DFT results

At the DFT (r2SCAN) level, B2Rh3Y (P6/mmm) shows an orbital-resolved DOS at E_F for Y 4d (eV⁻¹ per Y atom) of 0.30, an orbital-resolved DOS at E_F for Rh 4d (eV⁻¹ per Rh atom) of 0.39 and an orbital-resolved DOS at E_F for B 2p (eV⁻¹ per B atom) of 0.21. According to DFT (r2SCAN), Ba4Mg5Y (P4/mmm) has an orbital-resolved DOS at E_F for Ba 5d (eV⁻¹ per Ba atom) of 1.02 and an orbital-resolved DOS at E_F for Y 4d (eV⁻¹ per Y atom) of 1.42. According to DFT (r2SCAN), LaN4ZnZr2 (Cmcm) has an orbital-resolved DOS at E_F for La 5d (eV⁻¹ per La atom) of 0.071, an orbital-resolved DOS at E_F for La 4f (eV⁻¹ per La atom) of 0.11, an orbital-resolved DOS at E_F for Zn 3d (eV⁻¹ per Zn atom) of 0.015, an orbital-resolved DOS at E_F for Zr 4d (eV⁻¹ per Zr atom) of 0.43 and an orbital-resolved DOS at E_F for N 2p (eV⁻¹ per N atom) of 0.054. According to DFT (r2SCAN), Sc6As3PS2 (C2/m) has an orbital-resolved DOS at E_F for Sc 3d (eV⁻¹ per Sc atom) of 0.47, an orbital-resolved DOS at E_F for As 4s (eV⁻¹ per As atom) of 0.002, an orbital-resolved DOS at E_F for As 4p (eV⁻¹ per As atom) of 0.070, an orbital-resolved DOS at E_F for P 3p (eV⁻¹ per P atom) of 0.057 and an orbital-resolved DOS at E_F for S 3p (eV⁻¹ per S atom) of 0.051. According to DFT (r2SCAN), FeNi3Pd6 (P2_1/m) has an orbital-resolved DOS at E_F for Fe 3d (eV⁻¹ per Fe atom) of 0.76, an orbital-resolved DOS at E_F for Ni 3d (eV⁻¹ per Ni atom) of 0.96 and an orbital-resolved DOS at E_F for Pd 4d (eV⁻¹ per Pd atom) of 0.42. According to DFT (r2SCAN), La5Si2Te (I4/mcm) has an orbital-resolved DOS at E_F for La 5d (eV⁻¹ per La atom) of 0.81, an orbital-resolved DOS at E_F for La 4f (eV⁻¹ per La atom) of 0.074, an orbital-resolved DOS at E_F for Si 3p (eV⁻¹ per Si atom) of 0.16, an orbital-resolved DOS at E_F for Te 5s (eV⁻¹ per Te atom) of 0.019 and an orbital-resolved DOS at E_F for Te 5p (eV⁻¹ per Te atom) of 0.059. According to r²SCAN+rVV10, Ba5O4 (I4/m) has an orbital-resolved DOS at E_F for Ba 5d (eV⁻¹ per Ba atom) of 0.47 and an orbital-resolved DOS at E_F for O 2p (eV⁻¹ per O atom) of 0.022. According to DFT (r2SCAN), Al5O8 (P6_3mc) has an orbital-resolved DOS at E_F for Al 3p (eV⁻¹ per Al atom) of 0.005 and an orbital-resolved DOS at E_F for O 2p (eV⁻¹ per O atom) of 0.54. At the DFT (r2SCAN) level, As2CoNb6 (P-62m) shows an orbital-resolved DOS at E_F for Nb 4d (eV⁻¹ per Nb atom) of 0.94, an orbital-resolved DOS at E_F for Co 3d (eV⁻¹ per Co atom) of 1.07, an orbital-resolved DOS at E_F for As 4s (eV⁻¹ per As atom) of 0.022 and an orbital-resolved DOS at E_F for As 4p (eV⁻¹ per As atom) of 0.18. According to DFT (r2SCAN), ordered MgIn0.5Al0.5 (R-3m) has an orbital-resolved DOS at E_F for In 5s (eV⁻¹ per In atom) of 0.11, an orbital-resolved DOS at E_F for In 5p (eV⁻¹ per In atom) of 0.41 and an orbital-resolved DOS at E_F for Al 3p (eV⁻¹ per Al atom) of 0.43. At the DFT (r2SCAN) level, MgAl4 (Immm) shows an orbital-resolved DOS at E_F for Al 3p (eV⁻¹ per Al atom) of 0.30. According to DFT (r2SCAN), GaLa6Pd2 (Immm) has an orbital-resolved DOS at E_F for La 5d (eV⁻¹ per La atom) of 0.98, an orbital-resolved DOS at E_F for La 4f (eV⁻¹ per La atom) of 0.12, an orbital-resolved DOS at E_F for Pd 4d (eV⁻¹ per Pd atom) of 0.12, an orbital-resolved DOS at E_F for Ga 4s (eV⁻¹ per Ga atom) of 0.042 and an orbital-resolved DOS at E_F for Ga 4p (eV⁻¹ per Ga atom) of 0.33.